Q: What does mBEEF give for FeCo2Ga in #123?
A: The density of states within about 0.4 eV of the Fermi level is 0.495 states/eV per atom, the spin polarisation near the Fermi level is -14.12 % and the largest spin moment on one atom is 2.889 μB.

Task: estimate the LDA result for Si-site Ir (Ir_{Si}) in CrB-type ScSi in #63 (1 out of 14).
Answer: density of states within about 0.4 eV of the Fermi level 0.609 states/eV per atom

Q: What does MS0 give for Pb substituting for In in BaCa2Mg2In2 in R-3m (1 in 8)?
A: The density of states within about 0.4 eV of the Fermi level is 0.507 states/eV per atom.

Task: estimate the r²SCAN result for Pd3Au4Cu in #12 (remark: doubtful: the average over energy may be far from the value at the Fermi level itself, and can even change the other way).
Answer: density of states within about 0.4 eV of the Fermi level 0.457 states/eV per atom

Q: What does MVS give for K2ZrTaO6 in #225?
A: The density of states within about 0.4 eV of the Fermi level is 0.472 states/eV per atom.

Task: estimate the r2SCAN+rVV10 result for Zr-site Mo (Mo_{Zr}) in Zr3Ti3Sn2Si in #189 (1 out of 9).
Answer: density of states within about 0.4 eV of the Fermi level 0.512 states/eV per atom

Q: What does HSE12s give for Rh3IrGe4 in Pm?
A: The density of states within about 0.4 eV of the Fermi level is 0.360 states/eV per atom.

Task: estimate the optB88-vdW result for the neutral Zn vacancy (V_{Zn}) (next to 1 Ag, 1 Hf and 12 Zn) in HfAgZn14 in #38 (calculated in a cell of 32 atoms).
Answer: density of states within about 0.4 eV of the Fermi level 0.314 states/eV per atom

Task: estimate the MS2 result for Ca2Hf3ZrIr4 in #21.
Answer: density of states within about 0.4 eV of the Fermi level 0.606 states/eV per atom

Task: estimate the r²SCAN result for Si-site Sb (Sb_{Si}) in Nb5Si3 in #193 (1 out of 12).
Answer: density of states within about 0.4 eV of the Fermi level 0.569 states/eV per atom

Task: estimate the LDA result for Pd-site Ni (Ni_{Pd}) (site 1 of 2) in CoPd in #187 (x_Ni = 25%).
Answer: density of states within about 0.4 eV of the Fermi level 1.151 states/eV per atom, spin polarisation near the Fermi level -55.45 %, net spin moment of the cell 8.389 μB and largest spin moment on one atom 1.808 μB

Task: estimate the r2SCAN+D3(BJ)+SOC result for neutral interstitial C (C_{i}) in Re4Al11 in #2 (calculated in a cell of 30 atoms).
Answer: density of states within about 0.4 eV of the Fermi level 0.264 states/eV per atom

Task: estimate the r²SCAN result for Pd substituting for Ru in YRuSi in P4/nmm (1 in 8).
Answer: density of states within about 0.4 eV of the Fermi level 0.554 states/eV per atom

Q: What does LDA give for YNiIn in #157?
A: The density of states within about 0.4 eV of the Fermi level is 0.716 states/eV per atom.

Q: What does HSE06 give for GeSi8C3 in Pmm2?
A: The density of states within about 0.4 eV of the Fermi level is 0.056 states/eV per atom.

Q: What does r²SCAN give for the neutral La vacancy (V_{La}) (6-fold site) in La8Ir3RhAu3 in #166 (calculated in a cell of 30 atoms)?
A: The density of states within about 0.4 eV of the Fermi level is 0.577 states/eV per atom.

Q: What does PBEsol give for Se substituting for B in Sc3TlB in R-3m (1 in 7)?
A: The density of states within about 0.4 eV of the Fermi level is 0.812 states/eV per atom.

Task: estimate the BEEF-vdW result for a neutral Ti vacancy (site 4 of 4) in Ti3Te5 in P-1 (32-atom cell).
Answer: density of states within about 0.4 eV of the Fermi level 0.692 states/eV per atom

Task: estimate the HSE03 result for neutral interstitial N (N_{i}) in YTe2 in #129 (calculated in a cell of 24 atoms) (remark: doubtful).
Answer: density of states within about 0.4 eV of the Fermi level 0.325 states/eV per atom

Q: What does PBEsol give for In-site Cd (Cd_{In}) (site 4 of 5) in Ag9In5 in #156 (x_Cd = 20%)?
A: The density of states within about 0.4 eV of the Fermi level is 0.316 states/eV per atom.

Task: estimate the HSE12 result for La substituting for Ba (site 2 of 2) in Ba6NO3F2 in C2/m (1 in 18).
Answer: density of states within about 0.4 eV of the Fermi level 0.201 states/eV per atom

Task: estimate the OFR2 result for BaInAs in #62.
Answer: density of states within about 0.4 eV of the Fermi level 0.218 states/eV per atom

Task: estimate the r2SCAN+SOC result for Zr8Al4CN3 in #164.
Answer: density of states within about 0.4 eV of the Fermi level 0.359 states/eV per atom

Q: What does HSE06 give for Zr-site Mn (Mn_{Zr}) (site 1 of 3) in Zr6NbC7 in #166 (1 out of 18) (remark: doubtful: the cell isn't fully relaxed)?
A: The density of states within about 0.4 eV of the Fermi level is 0.155 states/eV per atom, the spin polarisation near the Fermi level is 0.46 %, the net spin moment of the cell is 2.793 μB and the largest spin moment on one atom is 3.405 μB.

Task: estimate the optPBE-vdW result for Si-site P (P_{Si}) (site 4 of 4) in WSi4C5 in #160 (1 out of 16) (remark: doubtful: the cells may differ in a second way, such as a distortion that only some of them made, so their differences needn't come from the stated change).
Answer: density of states within about 0.4 eV of the Fermi level 0.223 states/eV per atom

Task: estimate the rVV10 result for the neutral Te vacancy (V_{Te}) (site 4 of 4) in Hf2NbSe2Te4 in #156 (calculated in a cell of 36 atoms).
Answer: density of states within about 0.4 eV of the Fermi level 0.481 states/eV per atom

Q: What does PBEsol give for TiWMoCo5 in #38?
A: The density of states within about 0.4 eV of the Fermi level is 1.098 states/eV per atom, the spin polarisation near the Fermi level is 1.72 % and the largest spin moment on one atom is 0.379 μB.

Q: What does HSE06+D3(BJ) give for ZrW2MoSe8 in #25?
A: The density of states within about 0.4 eV of the Fermi level is 0.167 states/eV per atom.

Task: estimate the rev-vdW-DF2 result for a neutral Al interstitial in ZrTa3Al2C2 in P3m1 (32-atom cell).
Answer: density of states within about 0.4 eV of the Fermi level 0.304 states/eV per atom

Q: What does GFN1-xTB (tight binding) give for Ge7C in #25?
A: The density of states within about 0.4 eV of the Fermi level is 0.080 states/eV per atom.

Q: What does HSE06 give for Zn substituting for In in Sc3Rh2In3 in P-62m (1 in 9)?
A: The density of states within about 0.4 eV of the Fermi level is 0.484 states/eV per atom.

Q: What does MS-PBEl give for Lu substituting for Sc in Sc2Mn3Al in R-3m (1 in 8)?
A: The density of states within about 0.4 eV of the Fermi level is 0.838 states/eV per atom.